- TaCo3 (I4/mmm, #139), (100) facet, 3.6-Å-thick slab: PBEsol net magnetic moment μ 0.45 μ_B/atom
- Co2CuAl2 (I4/mmm, #139), (110) facet, 8.0-Å-thick slab: r²SCAN net magnetic moment μ 0.57 μ_B/atom
- MnFe2CoPt2 (P4mm), (110) surface, 3.7 Å film: LDA net magnetic moment μ 2.00 μ_B/atom
- VO (P4/nmm, #129), (001) facet, 13.4-Å-thick slab: LDA+SOC net magnetic moment μ 0.14 μ_B/atom
- AuBe5-type UPt5: WC net magnetic moment μ 0.09 μ_B/atom
- CrMn2Ni (Fm-3m), (110) surface, 8.0 Å film: r²SCAN net magnetic moment μ 3.15 μ_B/atom
- TiTaO4 (P2/c, #13), (001) facet, 5.0-Å-thick slab: r²SCAN net magnetic moment μ 0.17 μ_B/atom
- Ba2SmCu3O6 (P4/mmm, #123): mBEEF net magnetic moment μ 0.36 μ_B/atom